We ran LDA on Ta4InSnC2 in P-6m2, hexagonal and found that its density of states within about 0.2 eV of the Fermi level is 0.433 states/eV per atom.
When Li3SbO4 in C2/m, monoclinic is calculated with r2SCAN, the electron effective mass is 0.47 m_e.
We ran LDA on Ir7Pt in Fmm2, orthorhombic (uniaxially strained by +1.5% along [001]) and found that its theoretical band gap is 0.00 eV.
We ran r2SCAN on NaLi5O6 in R32, rhombohedral and found that its volume is 9.0 Å³/atom.
When InAl4PSb4 in I-4 is calculated with HSE06, the formation energy is -0.33 eV/atom.
We ran rev-vdW-DF2 on RbHfBr3 in P63/mmc, hexagonal and found that its theoretical band gap is 0.00 eV.
When Fe5Co2Ni5 in C2/m, monoclinic is calculated with r2SCAN, the shortest distance from Co to its first shell of neighbours is 2.436 Å and the longest distance from Co to its first shell of neighbours is 2.591 Å.
We ran r2SCAN on Ga3B3As4Sb2 in P3m1 and found that its lattice constant a is 3.812 Å, its lattice constant c is 18.94 Å, its density is 5.466 g/cm³, its mean distance to the nearest neighbour is 2.286 Å, its shortest distance from Sb to its first shell of neighbours is 2.279 Å and its longest distance from Sb to its first shell of neighbours is 2.501 Å.
We ran PBEsol on Ag2HfSO6 in Fm-3m, cubic (at p = 5 GPa) (remark: doubtful) and found that its hole mass (harmonic mean over directions) is 2.967 m_e.
When NaLiNb2Te4 in P-3m1, trigonal (cell parameters taken from NaLiNb2Se4) is calculated with mBEEF, the theoretical band gap is 0.60 eV.
We ran rVV10 on V2MoSe4Te2 in P3m1, trigonal and found that its volume is 23.4 Å³/atom.
When VFeCoGa in F-43m, cubic (uniaxially strained by -0.8% along [001]) is calculated with r2SCAN (remark: doubtful), the volume is 11.6 Å³/atom.
When FeCo9Pd2 in P3m1, trigonal (cell parameters taken from FeCo9Ni2) is calculated with HSE03 (remark: doubtful: the cell isn't fully relaxed), the density of states within about 0.4 eV of the Fermi level is 0.454 states/eV per atom, the spin polarisation near the Fermi level is -49.08 % and the largest spin moment on one atom is 3.152 μB.
We ran HSE06 on Ba2ZnO3 in Immm, orthorhombic (+2% [100] uniaxial strain, lateral dimensions fixed) and found that its electron effective mass is 0.63 m_e.
When C2H6Zn in P21/c, monoclinic is calculated with r2SCAN+D4, the volume is 9.4 Å³/atom.
We ran PBEsol on Nb3Ni4 in I4/mmm (-1.5% biaxial strain in the (110) plane) and found that its density of states within about 0.2 eV of the Fermi level is 0.697 states/eV per atom, its energy relative to the unstrained cell is 8.080 meV/atom and its mean in-plane stress, positive in tension is -5.966 GPa.